Calculated properties

reaction of [Zn(H2O)6]²⁺ with C3H6NO3⁻ in water to give [Zn(C3H6NO3)(H2O)4]⁺ and 2 H2O, ligand, in any protonation state: L-serinate; ωB97M-V/SMD//B3LYP-D4 with 12 explicit outer waters (remark: this method missed its lab check; the method's mean absolute error on like measurements is 1.8 log units); base-10 logarithm of the binding constant K at 25 °C: 7.7; standard Gibbs free energy of reaction at 25 °C: -43.8 kJ mol⁻¹
bond-scission step SiI2N(C(CH3)(NCH(CH3)2))(CH(CH3)2)(ad) → I(ad) + SiIN(C(CH3)(NCH(CH3)2))(CH(CH3)2)(ad) on the Si-terminated (111) facet of CoSi2; r2SCAN+rVV10//rev-vdW-DF2 (remark: the same calculation in rev-vdW-DF2 missed its lab check); ETS − EIS, with the adsorbed reactant as initial state: 0.09 eV